Calculated properties

BaAg2SiSe4 [I222]
functional: r2SCAN+rVV10
mean atoms-in-molecules (AIM) charge on Ag: 0.30 e
mean atoms-in-molecules (AIM) charge on Ba: 1.49 e
mean atoms-in-molecules (AIM) charge on Si: 2.23 e
mean atoms-in-molecules (AIM) charge on Se: -1.08 e

LaAu4As [F-43m]
functional: r2SCAN meta-GGA
mean atoms-in-molecules (AIM) charge on La: 1.78 e
mean atoms-in-molecules (AIM) charge on Au: -0.32 e
mean atoms-in-molecules (AIM) charge on As: -0.52 e